DFT results

formula	case	method	remark	result
bare GaN (10-10) substrate	N atom (in H3N2; bonded to 2 H and N, and to Ga of the surface; donating an H bond to N) of the adsorbed product of the step N2H4 → NHNH2* + H* (N2H4 dissociates at a bond to H), adsorbate coverage of 1.01 per nm²	r2SCAN+rVV10	the product may have lower forms	minimum bond distance r_min(N–H) 1.02 angstrom; length of the longest nitrogen–hydrogen bond 1.03 angstrom; N–N bond length 1.47 angstrom; nitrogen–gallium bond distance to the surface 2.09 angstrom; H···N distance as donor D in D–H···N 2.26 angstrom; z coordinate relative to the highest non-hydrogen atom of the slab without adsorbate 1.7 angstrom
aminated monoclinic HfO2(001) slab with 3.8 NH2 and 3.8 OH per nm², both in bridge sites	surface N atom (bonded to 3 H and Hf; 1.0 Å above the adsorbate-free surface's top heavy atom) beside reacted H2O (split into OH (on Hf) and H (on N)), adsorbate coverage of 0.95 per nm²	r2SCAN+rVV10	the surface is metastable, as it has a lower form; other products may be lower	minimum bond distance r_min(N–H) 1.01 angstrom; length of the longest nitrogen–hydrogen bond 1.02 angstrom; bond distance R(N–Hf) 2.40 angstrom